First-principles data

Formula  Space group  System  Method  Remark  Result
SnPb₅S₂Te₄  Pm, No. 6  Na_{Pb} (site 3 of 5), 1 of 10 replaced  hybrid DFT (HSE06)  -  theoretical widest DOS gap near the Fermi level EF 0.779 eV; theoretical electronic gap between occupied and empty levels 0.000 eV
Ti₂Mo₂Ru intermetallic  I4/mmm, No. 139  -  HSE12s  -  density of states within about 0.2 eV of the Fermi energy 0.419 states/eV per atom
HgZn5S4Te2  R3  neutral Hg-on-S antisite (site 1 of 2), 24-atom cell, from the pure elements  DFT (LDA)  doubtful: it includes the strain energy of another functional's geometry  defect formation energy 2.95 eV
Heusler InPd₂Ti(1 1 0) surface  -  slab thickness = 6.7 Å  DFT (r2SCAN)  -  surface energy per unit area 1.42 J m⁻²
ordered In₁.₅Ga₀.₅O₃  R3̄, No. 148  -  hybrid DFT (HSE06)  -  theoretical widest DOS gap near the Fermi level EF 3.033 eV; theoretical electronic gap between occupied and empty levels 3.033 eV
Ge₂SnF₈  C2/m, No. 12  O_{F} (site 3 of 3), 1 of 24 replaced  rVV10  -  energy of substitution 2.38 eV
Ga₄In₃P₅As₂  R3m, No. 160  Si_{Ga} (site 3 of 4), 1 of 12 replaced  hybrid DFT (HSE06)  doubtful  total spin moment per cell 0.500 Bohr magnetons; maximum site-projected spin moment 0.022 Bohr magnetons
BaIn₂Te₄ (barium indium telluride)  P4/nbm, No. 125  (1 0 1) slab, slab thickness = 8.1 Å  MACE-MPA-0 (machine-learned potential)  -  surface energy per unit area 0.33 J m⁻²
FePt₆Cu intermetallic  Fm3̄m, No. 225  V_{Fe}⁰, 32-atom simulation cell, with respect to the elemental phases  DFT (r2SCAN)  not the ground state  defect formation energy 1.72 eV
V₂WSi₂ (vanadium tungsten silicide)  P4/mbm, No. 127  (1 0 0) slab, slab thickness = 19.3 Å  DFT (r2SCAN)  -  density of states within about 0.2 eV of the Fermi energy 0.687 states/eV per atom
Au₆AgSn intermetallic  P6̄m2, No. 187  Agᵢ⁰, 24-atom host supercell  r2SCAN+SOC  -  density of states within about 0.4 eV of the Fermi energy 0.264 states/eV per atom
ZrTi₂Ni₉ intermetallic  R3̄m, No. 166  (0001) slab, slab thickness = 18.7 Å  HSE12s  -  density of states within about 0.2 eV of the Fermi energy 0.154 states/eV per atom